With r2SCAN with HSE06 band edges, we obtain for interstitial Ca in CaSi2O5 (P-1) (remark: further charges may be stable) a ZPL energy for hole capture by the +1 charge state of 4.81 eV, a lattice relaxation energy for hole capture by the +1 charge state of 1.83 eV, an average phonon energy ⟨ħω⟩ for hole trapping at a defect of charge +1 of 79 meV, a lower bound to the Huang-Rhys S factor for hole capture at a centre in charge state +1 of 23.2, a ΔE_b (classical, nonradiative hole capture, q = +1) of 1.21 eV and a peak photon energy emitted if hole capture by the +1 charge state is radiative of 2.98 eV.
With HSE, we obtain for the point defect Vac(H) in C₁₄H₁₁LiO₄ (P1̄) (on the 2i (0.03, 0.44, 0.92) site) a (1+/0) charge transition level above the VBM of 0.01 eV, a donor ionization energy (1+/0) of 4.43 eV, an acceptor ionization energy (0/1-) of 4.29 eV and a (0/1-) charge transition level below the CBM of 0.15 eV.